Calculated properties

hybrid DFT (HSE06) predicts that Fe on Ga's site next to interstitial Li in wurtzite GaN (space group P63mc) (in its lowest form at each charge) (remark: not checked against measurements) has a formation energy relative to the unstrained crystal at -1.5% hydrostatic volume strain, defect charge 0 of 135 meV, a formation energy relative to the unstrained crystal at +1.5% hydrostatic volume strain, defect charge 0 of -132 meV, a ΔE_form (-2% biaxial strain, (001) plane, q = 0) of 258 meV, a ΔE_form (+2% biaxial strain, (001) plane, q = 0) of -268 meV, a change in defect formation energy at -1% strain under uniaxial stress along [100] for charge state 0, most favorable orientation of 37 meV and a change in defect formation energy at +1% strain under uniaxial stress along [100] for charge state 0, most favorable orientation of -59 meV.
hybrid DFT (HSE06) gives Ga on In's site next to N on O's site in bixbyite In2O3 (space group Ia-3) (in its lowest form at each charge) (remark: not checked against measurements) a change in defect formation energy at -1.5% volumetric strain under hydrostatic deformation, charge state -1, Fermi level at the VBM of -81 meV, a change in defect formation energy at +1.5% volumetric strain under hydrostatic deformation, charge state -1, Fermi level at the VBM of 73 meV, a strain-induced change in formation energy of the defect in charge state -1 with the Fermi level at the valence band maximum, most favourable orientation, (001) biaxial strain of -2% of -154 meV, a strain-induced change in formation energy of the defect in charge state -1 with the Fermi level at the valence band maximum, most favourable orientation, (001) biaxial strain of +2% of 64 meV, a formation energy at -1% strain under [110] uniaxial stress relative to the unstrained crystal, charge state -1, energetically most favourable orientation, Fermi level at the valence band maximum of -35 meV and a formation energy at +1% strain under [110] uniaxial stress relative to the unstrained crystal, charge state -1, energetically most favourable orientation, Fermi level at the valence band maximum of 2 meV.
hybrid DFT (HSE06) gives an arsenic-for-selenium substitution in sphalerite ZnSe (most stable geometry for each charge state) (remark: not checked against measurements) a change in defect formation energy at -1.5% volumetric strain under hydrostatic deformation, charge state -1, Fermi level at the VBM of 3 meV, a change in defect formation energy at +1.5% volumetric strain under hydrostatic deformation, charge state -1, Fermi level at the VBM of -4 meV, a strain-induced change in formation energy of the defect in charge state -1 with the Fermi level at the valence band maximum, most favourable orientation, (001) biaxial strain of -2% of -56 meV, a strain-induced change in formation energy of the defect in charge state -1 with the Fermi level at the valence band maximum, most favourable orientation, (001) biaxial strain of +2% of -103 meV, a formation energy at -1% strain under [110] uniaxial stress relative to the unstrained crystal, charge state -1, energetically most favourable orientation, Fermi level at the valence band maximum of -44 meV and a formation energy at +1% strain under [110] uniaxial stress relative to the unstrained crystal, charge state -1, energetically most favourable orientation, Fermi level at the valence band maximum of -26 meV.
hybrid DFT (HSE06) predicts that the complex formed by a titanium-for-silicon substitution and interstitial carbon in 4H-SiC (space group P6₃mc, no. 186) (most stable geometry for each charge state) (remark: not checked against measurements) has a change in defect formation energy at -1.5% volumetric strain under hydrostatic deformation, charge state +2, Fermi level at the VBM of 316 meV, a change in defect formation energy at +1.5% volumetric strain under hydrostatic deformation, charge state +2, Fermi level at the VBM of -308 meV, a formation enthalpy change of the defect in charge state +2 with -2% equibiaxial strain in the (001) plane, Fermi energy at the valence-band edge of 1217 meV, a formation enthalpy change of the defect in charge state +2 with +2% equibiaxial strain in the (001) plane, Fermi energy at the valence-band edge of -924 meV, a formation energy at -1% strain under [100] uniaxial stress relative to the unstrained crystal, charge state +2, energetically most favourable orientation, Fermi level at the valence band maximum of 311 meV and a formation energy at +1% strain under [100] uniaxial stress relative to the unstrained crystal, charge state +2, energetically most favourable orientation, Fermi level at the valence band maximum of -173 meV.
hybrid DFT (HSE06) gives In on Hf's site next to interstitial Cu in monoclinic HfO2 (space group P21/c) (in its lowest form at each charge) (remark: the supercell may bias an open shell's anisotropy; not checked against measurements) a change in defect formation energy at -1.5% volumetric strain under hydrostatic deformation, charge state +1, Fermi level at the VBM of 165 meV, a change in defect formation energy at +1.5% volumetric strain under hydrostatic deformation, charge state +1, Fermi level at the VBM of -176 meV, a formation enthalpy change of the defect in charge state +1 with -2% equibiaxial strain in the (001) plane, Fermi energy at the valence-band edge of 302 meV, a formation enthalpy change of the defect in charge state +1 with +2% equibiaxial strain in the (001) plane, Fermi energy at the valence-band edge of -318 meV, a strain-induced shift in formation energy for charge state q = +1 with EF at the valence band maximum, uniaxial stress along [100], ε = -1% of 68 meV and a strain-induced shift in formation energy for charge state q = +1 with EF at the valence band maximum, uniaxial stress along [100], ε = +1% of -72 meV.
hybrid DFT (HSE06) gives the complex formed by an arsenic-for-silicon substitution and a sulfur-for-oxygen substitution in alpha-quartz SiO₂ (most stable geometry for each charge state) (remark: not checked against measurements) a change in defect formation energy at -1.5% volumetric strain under hydrostatic deformation, charge state +1, Fermi level at the VBM of 43 meV, a change in defect formation energy at +1.5% volumetric strain under hydrostatic deformation, charge state +1, Fermi level at the VBM of -34 meV, a formation enthalpy change of the defect in charge state +1 with -2% equibiaxial strain in the (001) plane, Fermi energy at the valence-band edge of 105 meV, a formation enthalpy change of the defect in charge state +1 with +2% equibiaxial strain in the (001) plane, Fermi energy at the valence-band edge of -68 meV, a formation energy at -1% strain under [100] uniaxial stress relative to the unstrained crystal, charge state +1, energetically most favourable orientation, Fermi level at the valence band maximum of 0 meV and a formation energy at +1% strain under [100] uniaxial stress relative to the unstrained crystal, charge state +1, energetically most favourable orientation, Fermi level at the valence band maximum of -35 meV.
hybrid DFT (HSE06) predicts that the complex formed by a copper-for-zinc substitution and a tin-for-zinc substitution in B4 ZnO (most stable geometry for each charge state) (remark: a doubtful electronic state; not checked against measurements) has a change in defect formation energy at -1.5% volumetric strain under hydrostatic deformation, charge state +2, Fermi level at the VBM of 162 meV, a change in defect formation energy at +1.5% volumetric strain under hydrostatic deformation, charge state +2, Fermi level at the VBM of -161 meV, a formation enthalpy change of the defect in charge state +2 with -2% equibiaxial strain in the (001) plane, Fermi energy at the valence-band edge of 275 meV, a formation enthalpy change of the defect in charge state +2 with +2% equibiaxial strain in the (001) plane, Fermi energy at the valence-band edge of -391 meV, a formation energy at -1% strain under [100] uniaxial stress relative to the unstrained crystal, charge state +2, energetically most favourable orientation, Fermi level at the valence band maximum of 61 meV and a formation energy at +1% strain under [100] uniaxial stress relative to the unstrained crystal, charge state +2, energetically most favourable orientation, Fermi level at the valence band maximum of -18 meV.
hybrid DFT (HSE06) gives the complex formed by a boron-for-silicon substitution and antisite silicon on the hafnium sublattice in Hf1 O4 Si1 (space group I4₁/amd, no. 141) (most stable geometry for each charge state) (remark: the supercell may bias an open shell's anisotropy; not checked against measurements) a change in defect formation energy at -1.5% volumetric strain under hydrostatic deformation, charge state -2, Fermi level at the VBM of -78 meV, a change in defect formation energy at +1.5% volumetric strain under hydrostatic deformation, charge state -2, Fermi level at the VBM of 25 meV, a formation enthalpy change of the defect in charge state -2 with -2% equibiaxial strain in the (001) plane, Fermi energy at the valence-band edge of -264 meV, a formation enthalpy change of the defect in charge state -2 with +2% equibiaxial strain in the (001) plane, Fermi energy at the valence-band edge of -42 meV, a formation energy at -1% strain under [100] uniaxial stress relative to the unstrained crystal, charge state -2, energetically most favourable orientation, Fermi level at the valence band maximum of -94 meV and a formation energy at +1% strain under [100] uniaxial stress relative to the unstrained crystal, charge state -2, energetically most favourable orientation, Fermi level at the valence band maximum of -34 meV.
hybrid DFT (HSE06) gives N on O's site next to Sr on Zr's site in monoclinic ZrO2 (space group P21/c) (in its lowest form at each charge) (remark: the supercell may bias an open shell's anisotropy; not checked against measurements) a change in defect formation energy at -1.5% volumetric strain under hydrostatic deformation, charge state +2, Fermi level at the VBM of 291 meV, a change in defect formation energy at +1.5% volumetric strain under hydrostatic deformation, charge state +2, Fermi level at the VBM of -307 meV, a formation enthalpy change of the defect in charge state +2 with -2% equibiaxial strain in the (001) plane, Fermi energy at the valence-band edge of 169 meV, a formation enthalpy change of the defect in charge state +2 with +2% equibiaxial strain in the (001) plane, Fermi energy at the valence-band edge of -364 meV, a strain-induced shift in formation energy for charge state q = +2 with EF at the valence band maximum, uniaxial stress along [100], ε = -1% of 61 meV and a strain-induced shift in formation energy for charge state q = +2 with EF at the valence band maximum, uniaxial stress along [100], ε = +1% of -72 meV.
hybrid DFT (HSE06) predicts that the complex formed by an oxygen-for-nitrogen substitution and a zirconium-for-aluminum substitution in w-AlN (most stable geometry for each charge state) (remark: the spin is unsure; not checked against measurements) has a formation energy relative to the unstrained crystal at -1.5% hydrostatic volume strain, defect charge 0 of 178 meV, a formation energy relative to the unstrained crystal at +1.5% hydrostatic volume strain, defect charge 0 of -174 meV, a ΔE_form (-2% biaxial strain, (001) plane, q = 0) of 525 meV, a ΔE_form (+2% biaxial strain, (001) plane, q = 0) of -510 meV, a change in defect formation energy at -1% strain under uniaxial stress along [100] for charge state 0, most favorable orientation of 50 meV and a change in defect formation energy at +1% strain under uniaxial stress along [100] for charge state 0, most favorable orientation of -112 meV.
hybrid DFT (HSE06) gives Ga on Mg's site next to interstitial H in MgO (space group Fm-3m) (in its lowest form at each charge) (remark: the pair may not be bound; not checked against measurements) a change in defect formation energy at -1.5% volumetric strain under hydrostatic deformation, charge state +2, Fermi level at the VBM of 89 meV, a change in defect formation energy at +1.5% volumetric strain under hydrostatic deformation, charge state +2, Fermi level at the VBM of -86 meV, a strain-induced change in formation energy of the defect in charge state +2 with the Fermi level at the valence band maximum, most favourable orientation, (001) biaxial strain of -2% of 242 meV, a strain-induced change in formation energy of the defect in charge state +2 with the Fermi level at the valence band maximum, most favourable orientation, (001) biaxial strain of +2% of -123 meV, a formation energy at -1% strain under [110] uniaxial stress relative to the unstrained crystal, charge state +2, energetically most favourable orientation, Fermi level at the valence band maximum of 82 meV and a formation energy at +1% strain under [110] uniaxial stress relative to the unstrained crystal, charge state +2, energetically most favourable orientation, Fermi level at the valence band maximum of 29 meV.
hybrid DFT (HSE06) gives Al on Sc's site next to a vacancy of Sc in cubic Sc2O3 (space group Ia-3) (in its lowest form at each charge) (remark: the supercell may bias an open shell's anisotropy; not checked against measurements) a formation energy relative to the unstrained crystal at -1.5% hydrostatic volume strain, defect charge 0 of -84 meV, a formation energy relative to the unstrained crystal at +1.5% hydrostatic volume strain, defect charge 0 of 62 meV, a change in defect formation energy at -2% biaxial strain in the (001) plane, most favorable orientation, charge state 0 of -201 meV, a change in defect formation energy at +2% biaxial strain in the (001) plane, most favorable orientation, charge state 0 of -11 meV, a change in defect formation energy at -1% strain under uniaxial stress along [110] for charge state 0, most favorable orientation of -88 meV and a change in defect formation energy at +1% strain under uniaxial stress along [110] for charge state 0, most favorable orientation of -30 meV.
hybrid DFT (HSE06) gives the complex formed by a zirconium-for-lanthanum substitution and interstitial oxygen in A-type La₂O₃ (most stable geometry for each charge state) (remark: not checked against measurements) a change in defect formation energy at -1.5% volumetric strain under hydrostatic deformation, charge state -1, Fermi level at the VBM of 84 meV, a change in defect formation energy at +1.5% volumetric strain under hydrostatic deformation, charge state -1, Fermi level at the VBM of -84 meV, a formation enthalpy change of the defect in charge state -1 with -2% equibiaxial strain in the (001) plane, Fermi energy at the valence-band edge of -204 meV, a formation enthalpy change of the defect in charge state -1 with +2% equibiaxial strain in the (001) plane, Fermi energy at the valence-band edge of 45 meV, a formation energy at -1% strain under [100] uniaxial stress relative to the unstrained crystal, charge state -1, energetically most favourable orientation, Fermi level at the valence band maximum of -54 meV and a formation energy at +1% strain under [100] uniaxial stress relative to the unstrained crystal, charge state -1, energetically most favourable orientation, Fermi level at the valence band maximum of -9 meV.
hybrid DFT (HSE06) gives the complex formed by an aluminum-for-zinc substitution and a sulfur vacancy defect in zinc-blende ZnS (most stable geometry for each charge state) (remark: not checked against measurements) a change in defect formation energy at -1.5% volumetric strain under hydrostatic deformation, charge state -1, Fermi level at the VBM of -137 meV, a change in defect formation energy at +1.5% volumetric strain under hydrostatic deformation, charge state -1, Fermi level at the VBM of 113 meV, a strain-induced change in formation energy of the defect in charge state -1 with the Fermi level at the valence band maximum, most favourable orientation, (001) biaxial strain of -2% of -455 meV, a strain-induced change in formation energy of the defect in charge state -1 with the Fermi level at the valence band maximum, most favourable orientation, (001) biaxial strain of +2% of -68 meV, a formation energy at -1% strain under [110] uniaxial stress relative to the unstrained crystal, charge state -1, energetically most favourable orientation, Fermi level at the valence band maximum of -138 meV and a formation energy at +1% strain under [110] uniaxial stress relative to the unstrained crystal, charge state -1, energetically most favourable orientation, Fermi level at the valence band maximum of -47 meV.
RPBE gives a hafnium substitutional in alpha-Fe (remark: this method missed its lab check) a formation energy change ΔE_form for a -1.5% hydrostatic change in cell volume of 173 meV, a formation energy change ΔE_form for a +1.5% hydrostatic change in cell volume of -166 meV, a change in defect formation energy at -2% biaxial strain in the (110) plane of 283 meV, a change in defect formation energy at +2% biaxial strain in the (110) plane of -227 meV, a formation energy change ΔE_form (uniaxial stress ∥ [100], -1% strain) of 35 meV and a formation energy change ΔE_form (uniaxial stress ∥ [100], +1% strain) of -33 meV.
hybrid DFT (HSE06) predicts that a mercury substitutional in diamond-cubic Ge (space group Fd3̄m, no. 227) (most stable geometry for each charge state) has a change in defect formation energy at -1.5% volumetric strain under hydrostatic deformation, charge state -1, Fermi level at the VBM of 74 meV, a change in defect formation energy at +1.5% volumetric strain under hydrostatic deformation, charge state -1, Fermi level at the VBM of -74 meV, a strain-induced change in formation energy of the defect in charge state -1 with the Fermi level at the valence band maximum, most favourable orientation, (001) biaxial strain of -2% of -52 meV, a strain-induced change in formation energy of the defect in charge state -1 with the Fermi level at the valence band maximum, most favourable orientation, (001) biaxial strain of +2% of -402 meV, a formation energy at -1% strain under [110] uniaxial stress relative to the unstrained crystal, charge state -1, energetically most favourable orientation, Fermi level at the valence band maximum of -88 meV and a formation energy at +1% strain under [110] uniaxial stress relative to the unstrained crystal, charge state -1, energetically most favourable orientation, Fermi level at the valence band maximum of -101 meV.
hybrid DFT (HSE06) gives a gold-for-gallium substitution in zinc-blende GaAs (most stable geometry for each charge state) (remark: the spin is unsure) a formation energy relative to the unstrained crystal at -1.5% hydrostatic volume strain, defect charge 0 of 27 meV, a formation energy relative to the unstrained crystal at +1.5% hydrostatic volume strain, defect charge 0 of -27 meV, a change in defect formation energy at -2% biaxial strain in the (001) plane, most favorable orientation, charge state 0 of -100 meV, a change in defect formation energy at +2% biaxial strain in the (001) plane, most favorable orientation, charge state 0 of -118 meV, a change in defect formation energy at -1% strain under uniaxial stress along [110] for charge state 0, most favorable orientation of -13 meV and a change in defect formation energy at +1% strain under uniaxial stress along [110] for charge state 0, most favorable orientation of -64 meV.
hybrid DFT (HSE06) gives the complex formed by a sulfur substitutional and interstitial carbon in diamond (C) (most stable geometry for each charge state) a change in defect formation energy at -1.5% volumetric strain under hydrostatic deformation, charge state +2, Fermi level at the VBM of 732 meV, a change in defect formation energy at +1.5% volumetric strain under hydrostatic deformation, charge state +2, Fermi level at the VBM of -713 meV, a strain-induced change in formation energy of the defect in charge state +2 with the Fermi level at the valence band maximum, most favourable orientation, (001) biaxial strain of -2% of 1518 meV, a strain-induced change in formation energy of the defect in charge state +2 with the Fermi level at the valence band maximum, most favourable orientation, (001) biaxial strain of +2% of -1640 meV, a formation energy at -1% strain under [110] uniaxial stress relative to the unstrained crystal, charge state +2, energetically most favourable orientation, Fermi level at the valence band maximum of 379 meV and a formation energy at +1% strain under [110] uniaxial stress relative to the unstrained crystal, charge state +2, energetically most favourable orientation, Fermi level at the valence band maximum of -471 meV.
hybrid DFT (HSE06) gives the complex formed by a cadmium-for-gallium substitution and a zinc-for-gallium substitution in zinc-blende GaP (space group F4̄3m, no. 216) (most stable geometry for each charge state) (remark: the pair may not be bound; not checked against measurements) a change in defect formation energy at -1.5% volumetric strain under hydrostatic deformation, charge state -2, Fermi level at the VBM of 77 meV, a change in defect formation energy at +1.5% volumetric strain under hydrostatic deformation, charge state -2, Fermi level at the VBM of -77 meV, a strain-induced change in formation energy of the defect in charge state -2 with the Fermi level at the valence band maximum, most favourable orientation, (001) biaxial strain of -2% of -68 meV, a strain-induced change in formation energy of the defect in charge state -2 with the Fermi level at the valence band maximum, most favourable orientation, (001) biaxial strain of +2% of -407 meV, a formation energy at -1% strain under [110] uniaxial stress relative to the unstrained crystal, charge state -2, energetically most favourable orientation, Fermi level at the valence band maximum of -97 meV and a formation energy at +1% strain under [110] uniaxial stress relative to the unstrained crystal, charge state -2, energetically most favourable orientation, Fermi level at the valence band maximum of -99 meV.
hybrid DFT (HSE06) predicts that the complex formed by an oxygen-for-arsenic substitution and an aluminum vacancy defect in B3 AlAs (most stable geometry for each charge state) (remark: not checked against measurements) has a change in defect formation energy at -1.5% volumetric strain under hydrostatic deformation, charge state -2, Fermi level at the VBM of -255 meV, a change in defect formation energy at +1.5% volumetric strain under hydrostatic deformation, charge state -2, Fermi level at the VBM of 232 meV, a strain-induced change in formation energy of the defect in charge state -2 with the Fermi level at the valence band maximum, most favourable orientation, (001) biaxial strain of -2% of -546 meV, a strain-induced change in formation energy of the defect in charge state -2 with the Fermi level at the valence band maximum, most favourable orientation, (001) biaxial strain of +2% of 37 meV, a formation energy at -1% strain under [110] uniaxial stress relative to the unstrained crystal, charge state -2, energetically most favourable orientation, Fermi level at the valence band maximum of -242 meV and a formation energy at +1% strain under [110] uniaxial stress relative to the unstrained crystal, charge state -2, energetically most favourable orientation, Fermi level at the valence band maximum of -16 meV.
hybrid DFT (HSE06) gives Mg on In's site next to interstitial H in zinc-blende InP (space group F-43m) (in its lowest form at each charge) a formation energy relative to the unstrained crystal at -1.5% hydrostatic volume strain, defect charge 0 of 57 meV, a formation energy relative to the unstrained crystal at +1.5% hydrostatic volume strain, defect charge 0 of -57 meV, a change in defect formation energy at +2% biaxial strain in the (001) plane, most favorable orientation, charge state 0 of -89 meV, a change in defect formation energy at -1% strain under uniaxial stress along [110] for charge state 0, most favorable orientation of 14 meV and a change in defect formation energy at +1% strain under uniaxial stress along [110] for charge state 0, most favorable orientation of -25 meV.
hybrid DFT (HSE06) predicts that the complex formed by a gallium-for-aluminum substitution and a nitrogen-for-oxygen substitution in theta-Al₂O₃ (space group C2/m, no. 12) (most stable geometry for each charge state) (remark: not checked against measurements) has a change in defect formation energy at -1.5% volumetric strain under hydrostatic deformation, charge state -1, Fermi level at the VBM of 116 meV, a change in defect formation energy at +1.5% volumetric strain under hydrostatic deformation, charge state -1, Fermi level at the VBM of -114 meV, a formation enthalpy change of the defect in charge state -1 with -2% equibiaxial strain in the (001) plane, Fermi energy at the valence-band edge of 254 meV, a formation enthalpy change of the defect in charge state -1 with +2% equibiaxial strain in the (001) plane, Fermi energy at the valence-band edge of -240 meV, a strain-induced shift in formation energy for charge state q = -1 with EF at the valence band maximum, uniaxial stress along [100], ε = -1% of 40 meV and a strain-induced shift in formation energy for charge state q = -1 with EF at the valence band maximum, uniaxial stress along [100], ε = +1% of -39 meV.
hybrid DFT (HSE06) predicts that Al on Si's site next to Te on Si's site in diamond cubic Si (space group Fd-3m) (in its lowest form at each charge) has a formation energy relative to the unstrained crystal at -1.5% hydrostatic volume strain, defect charge 0 of 146 meV, a formation energy relative to the unstrained crystal at +1.5% hydrostatic volume strain, defect charge 0 of -145 meV, a change in defect formation energy at -1% strain under uniaxial stress along [110] for charge state 0, most favorable orientation of 33 meV and a change in defect formation energy at +1% strain under uniaxial stress along [110] for charge state 0, most favorable orientation of -94 meV.
hybrid DFT (HSE06) gives N on O's site next to N on O's site in ZrSiO4 (space group I41/amd) (in its lowest form at each charge) (remark: not checked against measurements) a formation energy relative to the unstrained crystal at -1.5% hydrostatic volume strain, defect charge 0 of 33 meV, a formation energy relative to the unstrained crystal at +1.5% hydrostatic volume strain, defect charge 0 of -45 meV, a ΔE_form (-2% biaxial strain, (001) plane, q = 0) of -75 meV, a ΔE_form (+2% biaxial strain, (001) plane, q = 0) of 28 meV, a change in defect formation energy at -1% strain under uniaxial stress along [100] for charge state 0, most favorable orientation of -43 meV and a change in defect formation energy at +1% strain under uniaxial stress along [100] for charge state 0, most favorable orientation of -15 meV.